DFT results

- low-density a-InGaZnO4 (ρ = 5.24 g/cm³), O atom (bonded to 1 In and 2 Ga; 2.87 Å from the defect) at an O vacancy holding one H (charge -1; as H on metal; the missing O was bonded to 2 Ga and 1 Zn; nearest metals Zn at 1.5 Å, Ga at 1.7 Å, Ga at 2.1 Å, In at 3.3 Å and In at 3.8 Å): r2SCAN (remark: such values missed their lab check; a learned potential made the glass; metals trap two of the electrons, and in HSE06 such forms are almost never as stable as charge +1) nuclear quadrupole coupling constant C_Q of ¹⁷O 3.32 MHz, η (EFG) 0.24
- non-crystalline In–Ga–Zn oxide with [In]:[Ga]:[Zn] = 4:1:1, O atom (bonded to 1 In, 1 Ga and 1 Zn at 1.81 to 2.08 Å), defect-free quenched configuration #2: LAK on r²SCAN geometries (remark: such values missed their lab check; a learned potential made the glass) nuclear quadrupole coupling constant C_Q of ¹⁷O 4.63 MHz
- a-GaZnO (Ga:Zn = 5:1), O atom (bonded to 2 Ga and 1 Zn; 3.07 Å from the defect) at an O vacancy holding one H (charge +1; as H on metal; the missing O was bonded to 3 Ga; nearest metals Ga at 2.0 Å, Ga at 2.4 Å, Ga at 2.5 Å, Ga at 3.1 Å and Zn at 3.5 Å): r2SCAN (remark: such values missed their lab check; a learned potential made the glass) nuclear quadrupole coupling constant C_Q of ¹⁷O 5.61 MHz, η (EFG) 0.22
- a-InGaO (In:Ga = 1:5), O atom (bonded to 3 Ga; 3.45 Å from the defect) at interstitial H (charge -1; as H on metal; nearest metals Ga at 1.6 Å, Ga at 2.6 Å, Ga at 3.1 Å, Ga at 3.2 Å and Ga at 3.3 Å): LAK on r²SCAN geometries (remark: such values missed their lab check; a learned potential made the glass; usually not the lowest form at this charge) nuclear quadrupole coupling constant C_Q of ¹⁷O 5.06 MHz
- non-crystalline In–Ga–Zn oxide with [In]:[Ga]:[Zn] = 4:2:3, O atom (bonded to 1 In, 2 Ga and 1 Zn; 2.89 Å from the defect) at an O vacancy (charge 0; the missing O was bonded to 1 In, 1 Ga and 1 Zn; nearest metals Ga at 1.5 Å, Zn at 1.6 Å, In at 2.1 Å, In at 3.2 Å and In at 3.4 Å): r2SCAN (remark: such values missed their lab check; a learned potential made the glass) nuclear quadrupole coupling constant C_Q of ¹⁷O -2.00 MHz, η (EFG) 0.80
- amorphous Ga2O3, O atom (bonded to 3 Ga at 1.81 to 1.91 Å), defect-free, quenched sample 3: LAK on r²SCAN geometries (remark: such values missed their lab check; a learned potential made the glass) nuclear quadrupole coupling constant C_Q of ¹⁷O 5.56 MHz
- amorphous In-Ga-Zn oxide (In:Ga:Zn = 1:1:4), O atom (bonded to 2 Ga and 2 Zn; 2.94 Å from the defect) at an O vacancy (charge +2; the missing O was bonded to 1 Ga and 3 Zn; nearest metals Zn at 2.2 Å, Zn at 2.4 Å, Ga at 2.4 Å, Zn at 2.6 Å and Ga at 3.1 Å): r2SCAN (remark: such values missed their lab check; a learned potential made the glass) nuclear quadrupole coupling constant C_Q of ¹⁷O 3.36 MHz, η (EFG) 0.42
- non-crystalline In–Ga–Zn oxide with [In]:[Ga]:[Zn] = 3:1:1, O atom (bonded to 3 In and 1 Zn; 3.32 Å from the defect) at an O vacancy holding one H (charge +1; as H on metal; the missing O was bonded to 2 In and 2 Zn; nearest metals Zn at 2.0 Å, In at 2.1 Å, In at 2.4 Å, Zn at 2.6 Å and Zn at 3.1 Å): LAK on r²SCAN geometries (remark: such values missed their lab check; a learned potential made the glass; the sign means little, as η is near 1) nuclear quadrupole coupling constant C_Q of ¹⁷O -2.04 MHz
- amorphous In-Ga-Zn oxide (In:Ga:Zn = 2:1:1), O atom (bonded to 3 In and 1 Ga; 2.60 Å from the defect) at an O vacancy holding one H (charge -1; as H on metal; the missing O was bonded to 2 In and 1 Ga; nearest metals In at 1.9 Å, Ga at 2.1 Å, In at 2.3 Å, Zn at 2.7 Å and Zn at 3.2 Å): HSE06 on r²SCAN geometries (remark: such values missed their lab check; a learned potential made the glass; it may ionize in a larger cell; metals trap two of the electrons, and in HSE06 such forms are almost never as stable as charge +1) nuclear quadrupole coupling constant C_Q of ¹⁷O -3.91 MHz
- non-crystalline In–Ga–Zn oxide with [In]:[Ga]:[Zn] = 1:1:2, O atom (bonded to 1 Ga and 2 Zn; 2.79 Å from the defect) at an O vacancy (charge 0; the missing O was bonded to 2 In and 2 Zn; nearest metals Zn at 1.7 Å, In at 1.7 Å, In at 2.3 Å, Zn at 3.0 Å and Ga at 3.5 Å): r2SCAN (remark: such values missed their lab check; a learned potential made the glass; the structure isn't a minimum in HSE06) nuclear quadrupole coupling constant C_Q of ¹⁷O 4.68 MHz, η (EFG) 0.68
- non-crystalline In–Ga–Zn oxide with [In]:[Ga]:[Zn] = 2:2:1, O atom (bonded to 2 In, 1 Ga and 1 Zn at 1.86 to 2.33 Å), defect-free quenched configuration #2: r2SCAN (remark: such values missed their lab check; a learned potential made the glass) nuclear quadrupole coupling constant C_Q of ¹⁷O -2.71 MHz, η (EFG) 0.87
- a-InZnO (In:Zn = 1:3), O atom (bonded to 2 In and 2 Zn; 2.94 Å from the defect) at interstitial H (charge +1; as a hydroxyl; nearest metals Zn at 2.2 Å, Zn at 2.3 Å, In at 2.7 Å, In at 2.8 Å and Zn at 2.9 Å): LAK on r²SCAN geometries (remark: such values missed their lab check; a learned potential made the glass; the sign means little, as η is near 1) nuclear quadrupole coupling constant C_Q of ¹⁷O 1.51 MHz